formula	symmetry	system	functional	remark	result
Si2GeSn	P-4m2	-2% biaxial strain in the (001) plane	PET-MAD-S 1.6 (machine-learned potential)	without LO-TO splitting	highest Γ-point phonon frequency 388 cm-1
dinickel germanide (Ni2Ge)	P6_3/mmc, no. 194	on the lattice of Ni2Si	revPBE	-	magnetization M 0.00 Bohr magnetons per atom
InAl2As3	P3m1, no. 156	-	DFT (PBE)	-	computed minimum direct energy gap 0.641 eV
In2GaAs3	P3m1, no. 156	+4.5% biaxial strain in the (0001) plane	DFT (PBEsol)	without LO-TO splitting	highest Γ-point phonon frequency 239 cm-1